HSE06 run on CrAl₄, thin (101)-oriented layer, about 12 Å thick ({215} on the underlying tetragonal axes) finished: net moment = 0.55 μB per atom